Simulation summary

formula	symmetry	system	method	remark	surface energy γ [J m-2]
Zn6S5Te	C2	(100) surface, 11.6 Å film	r²SCAN	-	0.5
NiAgCu₄Al₂(112̄0)	R3m	film thickness 8.3 Å	r²SCAN+rVV10	doubtful: it includes the strain energy of another functional's geometry	1.7
Au₅Cu(010)	Amm2	film thickness 8.5 Å	HSE	doubtful: it includes the strain energy of another functional's geometry	1.0
Ti4GeC2Bi	P-6m2	(11-20) surface, 4.7 Å film	vdW-DF2	doubtful: it includes the strain energy of another functional's geometry	1.4
HfZr₂Ru₃(101̄0)	P3̄m1	film thickness 3.9 Å	WC	doubtful: it includes the strain energy of another functional's geometry	2.7
TaNb₂WC₄(112̄0)	R3m	film thickness 4.7 Å	HSEsol	doubtful: it includes the strain energy of another functional's geometry	3.5
CuAl₂Se₄(101)	I4̄2m	film thickness 9.5 Å	HSE	doubtful: it includes the strain energy of another functional's geometry	0.6
Ba₂AgAuAs₂(112̄0)	P6̄m2	film thickness 4.5 Å	PET-OMat-S (machine-learned potential)	-	0.6
Pt3Au	Pmmm	(110) surface, 9.1 Å film	r²SCAN	-	1.5
Nb3B4	Immm	(010) surface, 4.9 Å film	PET-OMAD-S (machine-learned potential)	-	3.6
CdZn₃Se₂Te₂(112̄0)	P3m1	film thickness 4.2 Å	HSE	-	0.1
copper germanium selenide(100)	Cmc2₁	film thickness 17.5 Å	r²SCAN+SOC	doubtful: it includes the strain energy of another functional's geometry	0.3